First-principles data

Q: What does HSE06 give for the (100) surface of AgCd2AlS4 (I-42m) (11.5 Å film)?
A: The surface energy is 0.63 J/m2.

Task: estimate the PET-OMat-S (machine-learned potential) result for the (001) surface of Fe5Al6 (Immm) (11.8 Å film).
Answer: surface energy 1.80 J/m2

Task: estimate the PBEsol result for the (10-10) surface of BaHfS3 (R-3c) (6.1 Å film).
Answer: surface energy 0.72 J/m2

Q: What does r2SCAN give for the Ca2Ni(010) surface (No. 62) (film thickness 9.9 Å)?
A: The surface energy is 0.79 J/m2.

Task: estimate the PBEsol result for the Al2BaPdPt(110) surface (No. 67) (film thickness 6.7 Å).
Answer: surface energy 0.96 J/m2

Task: estimate the LDA result for the (010) surface of Mg6InGa5 (C2/m) (6.4 Å film) (remark: doubtful: it includes the strain energy of another functional's geometry).
Answer: surface energy 0.90 J/m2

Task: estimate the r2SCAN result for the GaNiPtSc(11-20) surface (No. 187) (film thickness 6.2 Å).
Answer: surface energy 1.64 J/m2

Task: estimate the MS-PBEl result for the GeNbPt(11-20) surface (No. 187) (film thickness 12.9 Å) (remark: doubtful: it includes the strain energy of another functional's geometry).
Answer: surface energy 1.67 J/m2

Q: What does HSE03 give for the AuIn2La3Mg3(10-10) surface (No. 189) (film thickness 6.6 Å) (remark: doubtful: it includes the strain energy of another functional's geometry)?
A: The surface energy is 1.04 J/m2.

Q: What does r2SCAN give for the CuPd8(110) surface (No. 139) (film thickness 5.8 Å)?
A: The surface energy is 1.70 J/m2.

Task: estimate the PET-OMat-S (machine-learned potential) result for the Heusler AlFe2Mn(110) surface (film thickness 7.9 Å) (remark: not the ground state).
Answer: surface energy 2.36 J/m2

Q: What does LDA give for the Cl2Cs2F4Pt(100) surface (No. 139) (film thickness 10.4 Å) (remark: doubtful: it includes the strain energy of another functional's geometry)?
A: The surface energy is 0.19 J/m2.

Q: What does PBEsol give for the Be2MgSe3(010) surface (No. 9) (film thickness 5.8 Å)?
A: The surface energy is 0.56 J/m2.

Task: estimate the HSE06 result for the (100) surface of Hf2PtSi2 (P4/mbm) (9.5 Å film) (remark: doubtful: it includes the strain energy of another functional's geometry).
Answer: surface energy 2.04 J/m2

Task: estimate the PET-OMat-S (machine-learned potential) result for the Al2As2BP(11-20) surface (No. 156) (film thickness 7.5 Å).
Answer: surface energy 0.36 J/m2

Task: estimate the MACE-MPA-0 (machine-learned potential) result for the Mo6Nb(10-10) surface (No. 148) (film thickness 10.2 Å).
Answer: surface energy 2.95 J/m2

Task: estimate the PET-OMat-S (machine-learned potential) result for the (100) surface of ThZn4 (I4/mmm) (4.2 Å film).
Answer: surface energy 1.14 J/m2

Q: What does PBEsol give for the RhSbY(110) surface (No. 216) (film thickness 11.4 Å)?
A: The surface energy is 1.17 J/m2.

Q: What does r2SCAN+SOC give for the CN2Nb2Zr(10-10) surface (No. 164) (film thickness 8.2 Å) (remark: doubtful: it includes the strain energy of another functional's geometry)?
A: The surface energy is 2.37 J/m2.

Q: What does r2SCAN give for the Mo3NbW(110) surface (No. 107) (film thickness 6.7 Å)?
A: The surface energy is 3.13 J/m2.

Task: estimate the HSE06 result for the CuHfTi(110) surface (No. 129) (film thickness 8.6 Å) (remark: doubtful: it includes the strain energy of another functional's geometry).
Answer: surface energy 2.10 J/m2

Task: estimate the PET-OMAD-S (machine-learned potential) result for the CsNbTe4Tl2(001) surface (No. 121) (film thickness 13.5 Å).
Answer: surface energy 0.09 J/m2

Q: What does SCAN+rVV10 give for the (100) surface of LaIrGa3 (I4mm) (8.6 Å film) (remark: doubtful: it includes the strain energy of another functional's geometry)?
A: The surface energy is 1.41 J/m2.

Task: estimate the optB88-vdW result for the Ge2Hf2Pd(100) surface (No. 127) (film thickness 6.5 Å) (remark: doubtful: it includes the strain energy of another functional's geometry).
Answer: surface energy 1.74 J/m2